Computed values

Mo₃Se₅Te, two-dimensional structure by DFT-PBE (remark: doubtful) → conduction band minimum below the vacuum level 3.67 eV
YAlN₂ (yttrium aluminum nitride) (R3m, rhombohedral), (112̄0) facet, film 6.8 angstroms in thickness by DFT-HSE06 → conduction band minimum below the vacuum level 1.87 eV
anti-CdCl2-type cesium oxide(112̄0) surface, film 10.3 angstroms in thickness by HSE06@PBE → conduction band minimum below the vacuum level 1.25 eV [measured: Cs2O (R-3m): electron affinity = 0.6 eV (n-type)]
thallium gallium diselenide (TlGaSe₂) (I4/mcm, tetragonal), (100) facet, film 7.8 angstroms in thickness by DFT-PBEsol → conduction band minimum below the vacuum level 4.79 eV
GeSb₂Se₄, two-dimensional structure by rev-vdW-DF2 (remark: doubtful) → conduction band minimum below the vacuum level 5.77 eV
hafnium diselenide (HfSe₂) (P6₃/mmc, hexagonal), two-dimensional structure, thickness 1 layer by PBE+D3(BJ) → conduction band minimum below the vacuum level 5.46 eV
Sr₃P₄ (strontium phosphide) (Fdd2, orthorhombic), (010) facet, film 8.6 angstroms in thickness by DFT-r2SCAN → conduction band minimum below the vacuum level 1.98 eV
CdZnTe₂ (cadmium zinc telluride), (112̄0)-cut slab, parent-cubic {110} orientation, thickness of about 9 Å, with replacement of the outermost tellurium by sulfur by HSE06@PBE → conduction band minimum below the vacuum level 3.73 eV
rhombohedral antimony(0001) surface (R3̄m, rhombohedral), film 3.7 angstroms in thickness by DFT-PBEsol → conduction band minimum below the vacuum level 4.21 eV
La₃YO₆ (lanthanum yttrium oxide) (P3m1, trigonal), (112̄0) facet, film 3.8 angstroms in thickness by DFT-PBE → conduction band minimum below the vacuum level 1.31 eV
PbSnTe₂ (lead tin telluride) (R3̄m, rhombohedral), (112̄0) facet, film 9.0 angstroms in thickness by DFT-PBE → conduction band minimum below the vacuum level 3.90 eV
2H-silicon carbide(101̄0) surface, slab thickness 13.3 Å, H-passivated by DFT-PBE → conduction band minimum below the vacuum level 2.39 eV
1T-HfS2 (P-3m1), sheet, 1 layer by PBE+D3(BJ) → conduction band minimum below the vacuum level 5.12 eV
ScGaN₂ (scandium gallium nitride) (P3m1, trigonal), (112̄0) facet, film 8.4 angstroms in thickness by DFT-r2SCAN → conduction band minimum below the vacuum level 2.30 eV
zinc-blende GaAs (F-43m), (110) surface, 16.3 Å film by HSE06@PBE → conduction band minimum below the vacuum level 3.95 eV [measured: electron affinity = 4.07 eV (single crystal, (110) face, photoelectric threshold minus gap)]
AlAsIn₂Sb₂(112̄0) surface (P3m1, trigonal), film 4.4 angstroms in thickness by HSE03 → conduction band minimum below the vacuum level 3.50 eV